{"compound": "Y3Ag3Al7Ge", "space_group": "P1", "system": "far pair", "method": "DFT-PBEsol", "remark": "doubtful: the reference from which the result counts may be unsound", "energy change ΔE on forming the pair from isolated defects [eV]": 0.107}
{"compound": "Mg25Sn2Te27", "space_group": "Imm2", "system": "middle pair", "method": "DFT (r2SCAN)", "energy change ΔE on forming the pair from isolated defects [eV]": -0.062}
{"compound": "Ga₃Hf₁₂SiC₈", "space_group": "P6̄2m, no. 189", "system": "long dopant–dopant distance", "method": "MACE-MPA-0 (machine-learned potential)", "energy change ΔE on forming the pair from isolated defects [eV]": -0.163}
{"compound": "Zn₄Cd₂Mg₂AsTe₇", "space_group": "Cm, no. 8", "system": "long dopant–dopant distance", "method": "MACE-MPA-0 (machine-learned potential)", "energy change ΔE on forming the pair from isolated defects [eV]": 0.173}
{"compound": "Nb4TaIr11", "space_group": "Ama2", "system": "far pair", "method": "hybrid DFT (HSE06)", "remark": "doubtful: it includes the strain energy of another functional's geometry", "energy change ΔE on forming the pair from isolated defects [eV]": 0.050}
{"compound": "Be7FeCu8", "space_group": "Cmmm", "system": "middle pair", "method": "PET-OMat-S (machine-learned potential)", "energy change ΔE on forming the pair from isolated defects [eV]": -0.103}
{"compound": "In₂B₂₅P₂₇", "space_group": "R3m, no. 160", "system": "long dopant–dopant distance", "method": "DFT-PBEsol", "energy change ΔE on forming the pair from isolated defects [eV]": -0.930}
{"compound": "Ta₂ZnSO₅", "space_group": "P1, no. 1", "system": "intermediate pair", "method": "DFT (LDA)", "remark": "doubtful: it includes the strain energy of another functional's geometry", "energy change ΔE on forming the pair from isolated defects [eV]": 0.360}
{"compound": "Ga₂Pd₉NiMn₂", "space_group": "Cm, no. 8", "system": "long dopant–dopant distance", "method": "MACE-MPA-0 (machine-learned potential)", "energy change ΔE on forming the pair from isolated defects [eV]": 0.212}
{"compound": "Mo₁₀Zr₁₀B₂C₁₃", "space_group": "P1, no. 1", "system": "intermediate pair", "method": "r²SCAN+D3(BJ)-ATM", "remark": "doubtful: the cells may differ in a second way, such as a distortion that only some of them made, so their differences needn't come from the stated change", "energy change ΔE on forming the pair from isolated defects [eV]": 0.314}
{"compound": "TiZrHf₂AsS₇", "space_group": "P1, no. 1", "system": "long dopant–dopant distance", "method": "HSE06+D3(BJ)", "remark": "doubtful: it includes the strain energy of another functional's geometry", "energy change ΔE on forming the pair from isolated defects [eV]": -0.400}
{"compound": "Au₃Pd₂₂Cu₂Y₉", "space_group": "P1, no. 1", "system": "short dopant–dopant distance", "method": "SG4", "remark": "doubtful: it includes the strain energy of another functional's geometry", "energy change ΔE on forming the pair from isolated defects [eV]": 0.114}